According to HISS, NiCoMn2Y2Ge4 in C222 (remark: doubtful) has a volume of 17.6 Å³ per atom.

According to PBEsol, GaN (+2% (10-10) biaxial strain, out-of-plane dimension fixed) has an energy relative to the unstrained cell of 11.28 meV/atom and a mean in-plane stress, positive in tension of 8.388 GPa.

At the PBEsol level, Rh2W in Immm shows a lowest optical phonon at the zone centre (negative if imaginary) of 120.0 cm⁻¹.

At the r2SCAN level, Al3AuMg2 in R-3m shows a density of states within about 0.2 eV of the Fermi level of 0.373 states/eV per atom, a Drude plasma energy (mean over directions) of 7.069 eV, a Drude plasma energy (in the basal plane) of 7.359 eV, a Drude plasma energy (along c) of 6.451 eV, a resistivity times mean free path, ρλ (mean over directions) of 9.963 10⁻¹⁶ Ω m² and a resistivity times mean free path, ρλ (in the basal plane) of 9.162 10⁻¹⁶ Ω m².